Computed values

1. YScPdAg (Amm2, No. 38): DFT-LDA density of electronic states g(E) within roughly 0.2 eV on either side of the Fermi level 0.694 states/eV per atom, ⟨vF⟩ 3.739 10⁵ m/s
2. ordered GeS0.25Se0.25Te0.5 (R3m, No. 160), under 1.5 GPa: HSE calculated lowest direct band-gap energy E_dir 0.864 eV
3. Li4PbSb2 (R-3m, No. 166): r²SCAN (remark: without LO-TO splitting) highest phonon wavenumber at q = 0 (without LO–TO splitting) 346 cm^-1
4. PtRuAl2 (Fm-3m, No. 225), using the PtNiAl2 cell parameters: r²SCAN ⟨dNN⟩ 2.575 Å, Ru-site bond length averaged over the 8 nearest neighbours 2.575 Å
5. LaTiC (Pmmn, No. 59): HSE (remark: doubtful: it includes the strain energy of another functional's geometry) ΔEf -0.51 eV per atom
6. La2S2Se (Immm): r²SCAN CBM effective mass 0.75 m₀
7. ordered CsK0.5Rb0.5PtC2 (Cm, No. 8), -2% (010) biaxial strain: GGA-PBEsol (remark: without LO-TO splitting) highest phonon wavenumber at q = 0 (without LO–TO splitting) 1881 cm^-1
8. In4Al3PAs6 (R3m): evGW0@r2SCAN calculated band-gap energy 1.28 eV